Computed values

DFT (r2SCAN) predicts that cubic Mn2CuAl (Fm-3m) has a calculated density of 6.13 g cm⁻³, a cohesive energy per atom of 3.62 eV per atom and a DOS at the Fermi level of 0.43 per eV per atom. DFT (r2SCAN) gives monoclinic ordered Cs0.5Na0.5AsO3 (C2) a theoretical energy gap of 4.36 eV. DFT (r2SCAN) predicts that monoclinic Eu2SiS4 (P21/m) has a calculated density of 4.51 g cm⁻³, a formation energy with respect to competing phases of 49 meV atom⁻¹ and a cohesive energy per atom of 4.70 eV per atom. In the lab, it shows a density of 4.561 g/cm³ (monoclinic, single crystal, calculated from X-ray cell). DFT (r2SCAN) gives hexagonal ThGeO4 (P6222) a net magnetization of 0.00 μB per atom. DFT (r2SCAN) gives Ta2W2C3 (R-3m) a V/N of 11.8 Å³ per atom. r2SCAN+U gives PdF2-type CoF2 a theoretical energy gap of 3.95 eV. hybrid DFT (HSE06) gives triclinic NaHP2O6 (P1) a theoretical min. direct gap of 7.37 eV, a calculated density of 2.02 g cm⁻³ and a formation energy with respect to competing phases of 10 meV atom⁻¹. hybrid DFT (HSE06) predicts that rhombohedral KZn4As3 (R-3m) has a theoretical min. direct gap of 0.68 eV. DFT (r2SCAN) predicts that orthorhombic Na4P2Se6 (Cmce) has a V/N of 26.4 Å³ per atom. DFT (r2SCAN) gives cubic Ba2Cr2N5 (I213) an E_f of -0.80 eV per atom. HSE06+D3 predicts that rhombohedral CoMnSe2 (R3m) has a net magnetization of 0.00 μB per atom. DFT (r2SCAN) predicts that orthorhombic GeV5O12 (Cmmm) has a net magnetization of 0.00 μB per atom. GW (G0W0@HSE06) gives CsAuO (Cmcm) a theoretical energy gap of 3.55 eV. DFT (r2SCAN) gives Hf4MoAs3 (I4/mcm) a net magnetization of 0.00 μB per atom. DFT (r2SCAN) gives orthorhombic Na3HgF5 (Cmmm) a net magnetization of 0.00 μB per atom. r2SCAN+rVV10 predicts that rhombohedral Cs2Ra2SbBr3 (R-3m) has a theoretical energy gap of 1.24 eV.